Computed values

Task: estimate the r2SCAN result for PuLa<sub>2</sub>Sr<sub>3</sub>N<sub>6</sub> (No. 12).
Answer: energy separation between the spin-up and spin-down valence band maxima 0.72 eV and opposite-spin conduction band edge above the CBM 0.38 eV

Q: What does r2SCAN+U give for Na2Cu3Ge4O12 (P-1)?
A: The energy separation between the spin-up and spin-down valence band maxima is 0.24 eV and the opposite-spin conduction band edge above the CBM is 0.07 eV.

Task: estimate the r2SCAN+U result for FeSrNaF<sub>6</sub> (No. 19).
Answer: energy separation between the spin-up and spin-down valence band maxima 0.86 eV and opposite-spin conduction band edge above the CBM 2.76 eV

Task: estimate the r2SCAN+U+rVV10 result for Fe<sub>3</sub>Tl<sub>6</sub>Br<sub>14</sub> (No. 1).
Answer: energy separation between the spin-up and spin-down valence band maxima 0.18 eV and opposite-spin conduction band edge above the CBM 0.01 eV

Q: What does r2SCAN+U give for NpIn<sub>2</sub>RbBr<sub>6</sub> (No. 146)?
A: The energy separation between the spin-up and spin-down valence band maxima is 0.27 eV and the opposite-spin conduction band edge above the CBM is 0.58 eV.

Q: What does r2SCAN+rVV10 give for C16H22N8NiO10 (P-1)?
A: The energy separation between the spin-up and spin-down valence band maxima is 0.06 eV and the opposite-spin conduction band edge above the CBM is 0.00 eV.

Task: estimate the r2SCAN+U result for PuK<sub>3</sub>F<sub>6</sub> (No. 14).
Answer: energy separation between the spin-up and spin-down valence band maxima 4.42 eV and opposite-spin conduction band edge above the CBM 0.34 eV

Task: estimate the r2SCAN+U result for Co<sub>6</sub>O<sub>5</sub>F<sub>7</sub> (No. 1).
Answer: energy separation between the spin-up and spin-down valence band maxima 0.02 eV and opposite-spin conduction band edge above the CBM 0.04 eV

Task: estimate the r2SCAN+rVV10 result for U<sub>3</sub>Rb<sub>2</sub>Se<sub>8</sub> (No. 12).
Answer: energy separation between the spin-up and spin-down valence band maxima 0.77 eV and opposite-spin conduction band edge above the CBM 0.34 eV

Task: estimate the r2SCAN+U result for SnFeZnF<sub>6</sub> (No. 5).
Answer: energy separation between the spin-up and spin-down valence band maxima 0.80 eV and opposite-spin conduction band edge above the CBM 0.11 eV

Task: estimate the r2SCAN result for OsLa<sub>6</sub>O<sub>12</sub> (No. 148).
Answer: energy separation between the spin-up and spin-down valence band maxima 1.16 eV and opposite-spin conduction band edge above the CBM 0.59 eV

Task: estimate the r2SCAN+U result for UCs<sub>3</sub>F<sub>8</sub> (No. 186).
Answer: energy separation between the spin-up and spin-down valence band maxima 0.29 eV and opposite-spin conduction band edge above the CBM 0.29 eV

Q: What does r2SCAN+U give for KVO<sub>5</sub>P (No. 19)?
A: The energy separation between the spin-up and spin-down valence band maxima is 1.86 eV and the opposite-spin conduction band edge above the CBM is 0.66 eV.

Task: estimate the r2SCAN+U result for MgZn4Co6O16 (Cm).
Answer: energy separation between the spin-up and spin-down valence band maxima 0.05 eV and opposite-spin conduction band edge above the CBM 0.56 eV

Task: estimate the r2SCAN result for V5Se2S6 (C2/m).
Answer: energy separation between the spin-up and spin-down valence band maxima 0.32 eV and opposite-spin conduction band edge above the CBM 0.16 eV

Task: estimate the r2SCAN+U+rVV10 result for TiCs<sub>3</sub>Br<sub>6</sub> (No. 15).
Answer: energy separation between the spin-up and spin-down valence band maxima 1.02 eV and opposite-spin conduction band edge above the CBM 0.65 eV

Task: estimate the r2SCAN+rVV10 result for Pu<sub>3</sub>CeK<sub>4</sub>S<sub>8</sub> (No. 166).
Answer: energy separation between the spin-up and spin-down valence band maxima 2.19 eV and opposite-spin conduction band edge above the CBM 0.84 eV

Q: What does r2SCAN+rVV10 give for PuIBrF (No. 160)?
A: The energy separation between the spin-up and spin-down valence band maxima is 1.02 eV and the opposite-spin conduction band edge above the CBM is 1.53 eV.

Task: estimate the r2SCAN+U result for W<sub>5</sub>Zn<sub>4</sub>CuBa<sub>10</sub>O<sub>30</sub> (No. 2).
Answer: energy separation between the spin-up and spin-down valence band maxima 0.13 eV and opposite-spin conduction band edge above the CBM 1.46 eV

Task: estimate the r2SCAN+U result for SnPuInCl<sub>6</sub> (No. 102).
Answer: energy separation between the spin-up and spin-down valence band maxima 0.23 eV and opposite-spin conduction band edge above the CBM 1.48 eV

Task: estimate the r2SCAN+U result for CrS<sub>2</sub>O<sub>8</sub> (No. 1).
Answer: energy separation between the spin-up and spin-down valence band maxima 0.39 eV and opposite-spin conduction band edge above the CBM 2.45 eV

Q: What does r2SCAN+rVV10 give for PuI<sub>4</sub>O<sub>12</sub> (No. 86)?
A: The energy separation between the spin-up and spin-down valence band maxima is 0.79 eV and the opposite-spin conduction band edge above the CBM is 1.07 eV.

Q: What does r2SCAN give for Zr<sub>7</sub>AmO<sub>16</sub> (No. 1)?
A: The energy separation between the spin-up and spin-down valence band maxima is 0.67 eV and the opposite-spin conduction band edge above the CBM is 1.80 eV.

Task: estimate the r2SCAN+rVV10 result for NpLa<sub>2</sub>Rb<sub>3</sub>Se<sub>6</sub> (No. 12).
Answer: energy separation between the spin-up and spin-down valence band maxima 1.25 eV and opposite-spin conduction band edge above the CBM 0.14 eV

Q: What does r2SCAN+U+rVV10 give for MnRb<sub>6</sub>I<sub>8</sub> (No. 148)?
A: The energy separation between the spin-up and spin-down valence band maxima is 0.03 eV and the opposite-spin conduction band edge above the CBM is 0.30 eV.

Q: What does r2SCAN+U give for PuBaNaCl<sub>6</sub> (No. 163)?
A: The energy separation between the spin-up and spin-down valence band maxima is 1.87 eV and the opposite-spin conduction band edge above the CBM is 1.65 eV.

Q: What does r2SCAN+U give for Al<sub>2</sub>CeLaO<sub>6</sub> (No. 155)?
A: The energy separation between the spin-up and spin-down valence band maxima is 2.17 eV and the opposite-spin conduction band edge above the CBM is 0.29 eV.

Q: What does r2SCAN+rVV10 give for Pu<sub>2</sub>AcRb<sub>3</sub>Te<sub>6</sub> (No. 12)?
A: The energy separation between the spin-up and spin-down valence band maxima is 0.75 eV and the opposite-spin conduction band edge above the CBM is 1.10 eV.

Q: What does r2SCAN give for CuNaKF<sub>6</sub> (No. 149)?
A: The energy separation between the spin-up and spin-down valence band maxima is 0.62 eV and the opposite-spin conduction band edge above the CBM is 0.55 eV.

Task: estimate the r2SCAN+rVV10 result for PaNaCsCl<sub>6</sub> (No. 163).
Answer: energy separation between the spin-up and spin-down valence band maxima 3.25 eV and opposite-spin conduction band edge above the CBM 0.34 eV

Task: estimate the r2SCAN+U result for MgCoSn<sub>2</sub>V<sub>3</sub>P<sub>6</sub>O<sub>24</sub> (No. 1).
Answer: energy separation between the spin-up and spin-down valence band maxima 1.15 eV and opposite-spin conduction band edge above the CBM 1.00 eV

Q: What does r2SCAN+U give for PuTlKCl<sub>6</sub> (No. 9)?
A: The energy separation between the spin-up and spin-down valence band maxima is 0.22 eV and the opposite-spin conduction band edge above the CBM is 1.07 eV.